Simulation summary

harmonic transition-state theory on RPBE//rev-vdW-DF2 predicts that hydrogen abstraction from NH3* by iPr-amd* yielding NH2* and HiPr-amd* on the (0001) surface of cobalt (HiPr-amd: N,N'-diisopropylacetamidine, iPr-amd: N,N'-diisopropylacetamidinate) has a log10 of the forward rate coefficient in s⁻¹ per surface site at 200 °C, for unit coverages of the reactants of -1.3, a log10 of the forward rate coefficient in s⁻¹ per surface site at 300 °C, for unit coverages of the reactants of 1.0, a log10 of the forward rate coefficient in s⁻¹ per surface site at 400 °C, for unit coverages of the reactants of 2.6 and a log10 of the reverse rate constant in s⁻¹ at 300 °C, per site at unit coverages of 8.4. harmonic transition-state theory on rev-vdW-DF2 gives the reaction CH2OH* → CH2* + OH* on Ru(10-11) (remark: this method missed its lab check on barriers) a log10 of the forward rate coefficient in s⁻¹ at 200 °C of 8.7, a log10 of the forward rate coefficient in s⁻¹ at 300 °C of 9.5, a log10 of the forward rate coefficient in s⁻¹ at 400 °C of 10.0 and a log10 of the reverse rate constant in s⁻¹ at 300 °C, per site at unit coverages of -1.9. harmonic transition-state theory on RPBE//rev-vdW-DF2 gives the reaction Ni(tmeda)Cl2* + SiCl3* → Ni(tmeda)Cl* + SiCl4* on Ni-terminated δ-Ni2Si(100) (axes b < a < c) (tmeda: tetramethylethylenediamine) (remark: only an estimate, as no saddle converged; further bonds break past the saddle) a log10 of the forward rate coefficient in s⁻¹ per surface site at 200 °C, for unit coverages of the reactants of 1.9, a log10 of the forward rate coefficient in s⁻¹ per surface site at 300 °C, for unit coverages of the reactants of 3.9, a log10 of the forward rate coefficient in s⁻¹ per surface site at 400 °C, for unit coverages of the reactants of 5.2 and a log10 of the reverse rate constant in s⁻¹ at 300 °C, per site at unit coverages of 4.3. harmonic transition-state theory on optB88-vdW//rev-vdW-DF2 gives TiBr* decomposition to Ti* and Br* over the silicon-terminated (021) facet of C49 TiSi2 (indexed with a < c < b) (remark: the same calculation in rev-vdW-DF2 missed its lab check on barriers; the surface itself rearranges) a log10 of the forward rate coefficient in s⁻¹ at 200 °C of 1.1, a log10 of the forward rate coefficient in s⁻¹ at 300 °C of 3.1, a log10 of the forward rate coefficient in s⁻¹ at 400 °C of 4.4 and a log10 of the reverse rate constant in s⁻¹ at 300 °C, per site at unit coverages of 9.6. harmonic transition-state theory on r2SCAN+rVV10//rev-vdW-DF2 predicts that the reaction CH3NCH2* → CH3NCH* + H* on Al/Ir-terminated IrAl(110) (remark: the same calculation in rev-vdW-DF2 missed its lab check on barriers; the saddle has no imaginary mode on a rigid slab) has a log10 of the forward rate coefficient in s⁻¹ at 200 °C of 9.6, a log10 of the forward rate coefficient in s⁻¹ at 300 °C of 10.2, a log10 of the forward rate coefficient in s⁻¹ at 400 °C of 10.7, a log10 of the reverse rate constant in s⁻¹ at 300 °C, per site at unit coverages of 4.1 and a log10 of the reactive sticking probability at 300 °C of 0.0. harmonic transition-state theory on optB88-vdW//rev-vdW-DF2 gives the Ta(CH3)3Cl2* + SiH3* → Ta(CH3)3Cl* + SiH3Cl* step on the (10-12) surface of TaSi2 with Si termination (remark: the same calculation in rev-vdW-DF2 missed its lab check on barriers; further bonds break past the saddle) a log10 of the forward rate coefficient in s⁻¹ per surface site at 200 °C, for unit coverages of the reactants of -1.0, a log10 of the forward rate coefficient in s⁻¹ per surface site at 300 °C, for unit coverages of the reactants of 1.6, a log10 of the forward rate coefficient in s⁻¹ per surface site at 400 °C, for unit coverages of the reactants of 3.4 and a log10 of the reverse rate constant in s⁻¹ at 300 °C, per site at unit coverages of 3.3. harmonic transition-state theory on RPBE//rev-vdW-DF2 gives the elementary step C2H4* → CH2CH* + H* on the Si-terminated (011) surface of IrSi (axes b < a < c) a log10 of the forward rate coefficient in s⁻¹ at 200 °C of 5.8, a log10 of the forward rate coefficient in s⁻¹ at 300 °C of 7.1, a log10 of the forward rate coefficient in s⁻¹ at 400 °C of 7.9, a log10 of the reverse rate constant in s⁻¹ at 300 °C, per site at unit coverages of 8.2 and a log10 of the reactive sticking probability at 300 °C of -6.4. harmonic transition-state theory on rev-vdW-DF2 predicts that the transfer of one CH3CH(CH2)CH3 ligand from adsorbed Rh(CH3CH(CH2)CH3)F2 onto the Al/Rh-terminated RhAl(110) surface to leave adsorbed RhF2 (remark: this method missed its lab check on barriers; no saddle, as the path falls straight to the products) has a log10 of the forward rate coefficient in s⁻¹ at 200 °C of 2.9, a log10 of the forward rate coefficient in s⁻¹ at 300 °C of 4.6, a log10 of the forward rate coefficient in s⁻¹ at 400 °C of 5.7 and a log10 of the reverse rate constant in s⁻¹ at 300 °C, per site at unit coverages of 7.2.